DFT results

Al$_{2}$BP$_{2}$As in No. 156, -1% (10$\bar{1}$0) biaxial strain
functional: HSE06
calculated E$_{g}$: 1.7 eV

LiSc$_{2}$NbO$_{6}$ in No. 146
functional: r2SCAN+D3(BJ)-ATM
remark: doubtful: it includes the strain energy of another functional's geometry
ΔE$_{f}$: -3.3 eV atom⁻¹

BaScPd$_{2}$Ga$_{2}$ in No. 164
functional: PBEsol
K$_{0}$: 69 GPa

Y$_{5}$B in No. 12
functional: HSE06
remark: doubtful: it relaxed to a cell whose proportions differ from the given one's by over 8%
calculated E$_{g}$: 0.0 eV